Calculated properties

With r²SCAN, we obtain for Ti2CrPd in P4/mmm a reflectance dip wavelength of 520 nm and a minimum reflectance of the dip of 51 %.